the aqueous cleavage of the Ge-H bond of GeH(GeH3)2-H (a cluster model of germanium) by F⁻ with NH4⁺, 3 further explicit waters, etchant at 1 mol/L, its parts already together, direct path with no adduct
functional: PBE0-D3(BJ)/SMD//B3LYP-D4
remark: this method missed its lab check; the change with temperature is unreliable; ωB97M-V's barriers for Ge and SiGe are far above those from measured etch rates
log10(k_Eyring/s⁻¹) per bond at 80 °C with 1 mol/L pre-associated etchant: -9.4

bixbyite In₂O₃, lanthanum on the indium site (La_In), In(C2) site, charge q = 0, n_def = 1e20 cm⁻³
functional: HSE06 (partly with r²SCAN force constants) + T-matrix and Boltzmann transport
remark: the same calculation in r2SCAN missed its lab check
phonon thermal conductivity at 200 K: 18.5 W/(m·K)
phonon thermal conductivity at 400 K: 8.56 W/(m·K)
phonon thermal conductivity at 600 K: 5.88 W/(m·K)

Ge_2Si≡Ge• near SiO₂ on relaxed Si₀.₂₅Ge₀.₇₅(001), 0.5 Å into the Si0.25Ge0.75 from interface 2, total charge +1, reaction: Ge-H + H in a bond of the channel → bare Ge + H2
functional: DFT (r2SCAN)
remark: one path at one site in one model; the reactants have a lower arrangement; only H's modes are counted; the same calculation in HSE06 missed its lab check
ZPE correction to the forward barrier (H): -0.062 eV
ZPE correction to the forward barrier (D): -0.044 eV
ZPVE correction to the reverse reaction barrier with H: -0.004 eV
zero-point contribution to the barrier of the back reaction with deuterium: -0.003 eV
ΔE_ZPE (reaction, H): -0.058 eV
ZPE(final state) − ZPE(initial state), D isotope: -0.041 eV

gaseous SiH2, name: silylene
functional: ωB97X-D3(BJ)
harmonic frequency ω_1 (of 3 modes, lowest first): 1035 cm-1
harmonic frequency ω_2 (of 3 modes, lowest first): 2084 cm-1
harmonic frequency ω_3 (of 3 modes, lowest first): 2086 cm-1

pair of neutral B and Xe atoms in vacuum, head-on impact, CM-frame energies, lowest electronic state obtained
functional: scalar-relativistic MP2
remark: not checked against measurements; less sure, as one determinant describes the pair poorly
distance of closest approach at 300 eV: 0.639 Å

beta-Si3N4 [P63/m], Sn on Si's site, net spin 0 μB at charge 0 and 1 μB at charge -1
functional: HSE06 + one-dimensional multiphonon theory
remark: one charge is never the lowest (negative U); near or past the s-wave limit, so it only shows fast capture; such values missed their lab check badly, and real capture can be far faster
electron capture cross-section σn at 300 K via direct multiphonon emission, defect charge q = 0 before capture: 2.2e-15 cm²
electron capture cross-section σn at 150 K via direct multiphonon emission, defect charge q = 0 before capture: 5.5e-16 cm²
electron capture cross-section σn at 450 K via direct multiphonon emission, defect charge q = 0 before capture: 3.8e-15 cm²
nonradiative electron capture coefficient at 300 K, direct multiphonon emission, for a center initially in charge state 0: 3e-08 cm³/s
activation energy of the electron capture cross-section near 300 K, charge state 0: 0.04 eV

cyclo[C(CH₂CH₃)(SiH₃)CHCHCHCH]* on Si-terminated CoSi₂(111)
functional: rev-vdW-DF2
remark: this method missed its lab check on binding energies
Gibbs free energy change on adsorption (harmonic) at 200 °C and 10 Pa: 0.71 eV
Gibbs free energy change on adsorption (harmonic) at 300 °C and 10 Pa: 0.97 eV
Gibbs free energy change on adsorption (harmonic) at 400 °C and 10 Pa: 1.23 eV

amorphous Si₂N₂O surface model with NH₂, OH and NH groups at respective areal densities of 1.7, 3.4 and 3.4 nm⁻², reaction N-H* + PCl3 → N-PCl2* + HCl, 1.18 nm² supercell, gas pressure 10 Pa
functional: transition-state theory on HSE06-D3(BJ)//r²SCAN+rVV10
remark: r2SCAN+rVV10 missed its lab check on sticking probabilities; its edge-sharing tetrahedra may be unusually reactive; one patch of a glass that a learned potential made; the adsorbed by-product has given its proton to another atom; the saddle covers only part of the step; the slab has a lower form
log10 of the reverse rate constant in s⁻¹ at 250 °C: -1.6

Zr₂Al₂O₇ in the amorphous state, reaction Zr-O + H2O → Zr-OH + H-O of one molecule with one Zr-O bond, attack at the Zr of one ZrO8 unit, 2.06 Å bond taken as typical, leaving O shared by 3 Zr at 111° and 121° to this bond
functional: PBE0-D3(BJ) on r²SCAN+rVV10 geometries
remark: a learned potential made the glass; the highest of 2 saddles; the attacked bond doesn't fully break; a higher saddle may lie on the way
calculated Γ-point band gap of the cell at the transition state: 5.78 eV

amorphous InGaZnO₄ quenched at 270 K/ps, Zn atom (bonded to 4 O; 2.70 Å from the defect) at interstitial H (charge -1; as a hydroxyl; nearest metals Ga at 2.2 Å, Ga at 2.3 Å, Ga at 2.6 Å, Zn at 2.7 Å and Ga at 2.8 Å)
functional: DFT (r2SCAN)
remark: not checked against measurements; a learned potential made the glass; metals trap two of the electrons, and in HSE06 such forms are almost never as stable as charge +1; includes a lasting rearrangement of the glass; without the cell's charged background, about 0.2 eV higher per unit of positive charge; with the core hole its sign may differ
Zn 1s XPS binding energy shift (initial-state approximation) referenced to the mean of all Zn sites in the defect-free film: 0.36 eV
initial-state ΔBE(Zn 1s) vs. the same atom without the defect: 0.30 eV

the asymmetric 55.9° tilt grain boundary about [110], (-1 1 11)/(-7 7 5) in fcc Cu
functional: DFT (r2SCAN)
remark: not checked against measurements; a lower structure may exist; sensitive to the k-points
GB energy: 0.57 J m-2

O-deficient Y-doped monoclinic HfO₂ (P21/c), 6.25% of cations replaced by Y, 1.56% of O sites vacant to balance the dopant and 3.12% more vacant and uncompensated, σ = 0, single SQS configuration, Hf₃₀Y₂O₆₁
functional: r²SCAN+rVV10
effective coordination number of Y: 6.3
mean bond length around Y: 2.239 Å
effective coordination number of Hf: 6.4
mean bond length around Hf: 2.121 Å
effective coordination number of O: 3.4
mean bond length around O: 2.127 Å

F-covered amorphous Al₂O₃ (7.2 F atoms/nm²), reaction Al* + 3 F* + 2 NH3(g) → Al vacancy + AlF3(NH3)2(g) at a top Al atom (originally bonded to 2 O and 2 F), surface unit cell of 1.11 nm²
functional: r²SCAN+rVV10
remark: not checked against measurements; one patch of a glass that a learned potential made; the surface is metastable, as it has a lower form
overall reaction energy per removed atom: 0.48 eV

supported Ru_2 cluster on bare IrO₂(110), most stable configuration found, no reaction with the surface
functional: r²SCAN+rVV10
remark: this method missed its lab check; may include a change of the surface itself; the thin slab distorts
cluster binding energy per atom vs. separated adatoms on the surface (positive = bound): 0.77 eV
dissociation energy for loss of one atom as an isolated adatom: 1.54 eV

amorphous indium gallium zinc oxide with an atomic ratio of In:Ga:Zn = 2:1:2, Zn atom (bonded to 4 O; to 5 O without the defect; 2.23 Å from the defect) at an O vacancy (charge 0; the missing O was bonded to 2 In and 2 Zn; nearest metals Zn at 1.8 Å, In at 1.9 Å, Zn at 2.2 Å, In at 2.5 Å and In at 2.9 Å)
functional: DFT (r2SCAN)
remark: such values missed their lab check; a learned potential made the glass; it may ionize in a larger cell
⁶⁷Zn quadrupole coupling constant (C_Q): 20.9 MHz
asymmetry ηQ of the quadrupole coupling tensor: 0.55

methylated amorphous SiO₂ as a model for SiOCH, with 2.8 Si–CH₃ nm⁻² and 1.4 OH nm⁻², reaction [C6H14Si]H* + RuO4 → [C6H14Si]ORuO2(OH)* at a full inhibitor layer of butyl(dimethylamino)dimethylsilane (bound by SiMe2(nBu)(NMe2) + H* → SiC6H15* + C2H7N; 0.7 per nm²), 1.45 nm² supercell, gas pressure 10 Pa
functional: transition-state theory on r²SCAN+rVV10
remark: not checked against measurements; one patch of a glass that a learned potential made; the slab may have a lower form; with estimated vibrations
log10 of the net rate per site in s⁻¹ at 150 °C, ignoring competing reactions: -5.4
log10 of the net rate per site in s⁻¹ at 250 °C, ignoring competing reactions: -4.2
log10 of the net rate per site in s⁻¹ at 350 °C, ignoring competing reactions: -3.6